| formula | theory | remark | result |
|---|---|---|---|
| tetragonal ScPO₄(110)/monoclinic Ga₂O₃(100) interface | r2SCAN+rVV10 | - | work of separation 0.600 J/m²; shortest distance across 2.06 Å; interface dipole -0.165 eV |
| P63/mmc La(0001) on F-43m AlAs(110) | r2SCAN+rVV10 | this method failed a lab check: work of separation | work of separation 1.92 J/m² |
| cubic InSb(111)A/antifluorite Li₂O(111) interface | r2SCAN+rVV10 | - | work of separation 0.449 J/m²; shortest distance across 2.33 Å; interface dipole 1.69 eV |
| orthorhombic Ta₃N₅(110)/hexagonal AlN(112̄0) interface | r2SCAN+rVV10 | - | work of separation 2.04 J/m²; shortest distance across 1.86 Å; interface dipole -0.184 eV |